{"compound": "B4BiAsSb2", "space_group": "Amm2", "system": "biaxially strained by -1.6% in the (001) plane", "method": "evGW0@r2SCAN", "onset of strong absorption (10 per μm) [eV]": 3.186, "reflectance at 589 nm [%]": 30.98, "refractive index at 589 nm": 3.510, "extinction coefficient at 589 nm": 0.040, "refractive index at 193 nm": 2.287, "extinction coefficient at 193 nm": 3.324}
{"compound": "Mg2CdO3", "space_group": "P2/m", "method": "r2SCAN-L", "onset of strong absorption (10 per μm) [eV]": 3.615, "reflectance at 589 nm [%]": 11.67, "refractive index at 589 nm": 2.038, "extinction coefficient at 589 nm": 0.001, "refractive index at 193 nm": 1.927, "extinction coefficient at 193 nm": 0.713}
{"compound": "chalcopyrite CdGeP2", "system": "biaxially strained by +0.8% in the (110) plane", "method": "HLE17", "onset of strong absorption (10 per μm) [eV]": 2.063, "reflectance at 589 nm [%]": 37.38, "refractive index at 589 nm": 4.061, "extinction coefficient at 589 nm": 0.573, "refractive index at 193 nm": 1.623, "extinction coefficient at 193 nm": 2.288, "measured": "unstrained CdGeP2 (chalcopyrite, I-42d): refractive index 3.15 (at 10600 nm)"}
{"compound": "Rb2AgBiF6", "space_group": "Fm-3m", "method": "DFT (PBEsol)", "onset of strong absorption (10 per μm) [eV]": 3.065, "reflectance at 589 nm [%]": 8.943, "refractive index at 589 nm": 1.853, "extinction coefficient at 589 nm": 0.000, "refractive index at 193 nm": 1.653, "extinction coefficient at 193 nm": 0.606}
{"compound": "KNiO6I", "space_group": "P312", "method": "DFT (r2SCAN)", "onset of strong absorption (10 per μm) [eV]": 1.936, "refractive index at 589 nm": 3.112, "extinction coefficient at 193 nm": 0.631}
{"compound": "ordered MgTiIrIn0.5Al0.5", "space_group": "P-4m2", "method": "LAK", "onset of strong absorption (10 per μm) [eV]": 1.598, "reflectance at 589 nm [%]": 56.85, "refractive index at 589 nm": 5.836, "extinction coefficient at 589 nm": 2.714, "refractive index at 193 nm": 1.454, "extinction coefficient at 193 nm": 2.427}
{"compound": "TlYbF3", "space_group": "Pm-3m", "system": "keeping the CsYbF3 lattice", "method": "hybrid DFT (HSE06)", "onset of strong absorption (10 per μm) [eV]": 5.868, "reflectance at 589 nm [%]": 6.616, "refractive index at 589 nm": 1.692, "extinction coefficient at 589 nm": 0.000, "refractive index at 193 nm": 2.226, "extinction coefficient at 193 nm": 0.336}
{"compound": "NaGaTe2", "space_group": "P-4m2", "system": "biaxially strained by +0.5% in the (001) plane", "method": "HLE17", "onset of strong absorption (10 per μm) [eV]": 2.692, "reflectance at 589 nm [%]": 21.27, "refractive index at 589 nm": 2.705, "extinction coefficient at 589 nm": 0.125, "refractive index at 193 nm": 2.227, "extinction coefficient at 193 nm": 1.556}
{"compound": "Pb2ScBiSn2O9", "space_group": "Cmmm", "system": "keeping the Ba2ScBiSn2O9 lattice", "method": "DFT (r2SCAN)", "onset of strong absorption (10 per μm) [eV]": 3.143, "reflectance at 589 nm [%]": 21.19, "refractive index at 589 nm": 2.706, "extinction coefficient at 589 nm": 0.000, "refractive index at 193 nm": 2.146, "extinction coefficient at 193 nm": 1.706}
{"compound": "GaBr2", "space_group": "C2/m", "system": "at 3 GPa", "method": "evGW0@PBEsol", "onset of strong absorption (10 per μm) [eV]": 4.704, "reflectance at 589 nm [%]": 12.35, "refractive index at 589 nm": 2.084, "extinction coefficient at 589 nm": 0.000, "refractive index at 193 nm": 2.408, "extinction coefficient at 193 nm": 0.824}
{"compound": "Ba3As2S8", "space_group": "P-3m1", "system": "ε_biax = +1.5% in the (0001) plane, all other strains zero", "method": "DFT (PBEsol)", "onset of strong absorption (10 per μm) [eV]": 2.858, "reflectance at 589 nm [%]": 23.04, "refractive index at 589 nm": 2.831, "extinction coefficient at 589 nm": 0.189, "refractive index at 193 nm": 2.001, "extinction coefficient at 193 nm": 2.120}
{"compound": "Na2HF", "space_group": "P4/mmm", "method": "r2SCANh", "onset of strong absorption (10 per μm) [eV]": 6.421, "reflectance at 589 nm [%]": 3.566, "refractive index at 589 nm": 1.466, "extinction coefficient at 589 nm": 0.000, "refractive index at 193 nm": 2.059, "extinction coefficient at 193 nm": 0.146}